crystal  symmetry  case  method  isotropic surface stress f (tensile positive) [N/m]
Ba₂SrSnO  Imma  (121)-oriented surface, terminated by BaSr over Ba₂Sn₂O₂  r²SCAN+rVV10  0.7
ScPdGa₂  Cmcm  (001)-oriented surface, terminated by Ga over ScPd  r2SCAN meta-GGA  1.5
Mg3TaRh4  Pmmm  (011) surface, ending in half a plane of MgRh over MgRh and TaRh  r2SCAN meta-GGA  1.2
ordered In₀.₂₅Ga₀.₇₅N  Cm  (010)-oriented surface, terminated by InGa₃N₄ over InGa₃N₄  r2SCAN meta-GGA  -0.3
D022 HfGa₃  I4/mmm  (101)-oriented surface, terminated by a half layer of Ga over Ga and Hf  r2SCAN meta-GGA  1.8
Y₅Rh₂In₄  Pbam  (100)-oriented surface, terminated by Y over In  r2SCAN meta-GGA  0.6
ZnMn₂Te₄  Fd3̄m  (111)-oriented surface, terminated by a half layer of Mn over Zn  r²SCAN+rVV10  -0.3
BaMoOF₄  Pbcm  (010)-oriented surface, terminated by 3 F over Ba  r²SCAN+U  0.9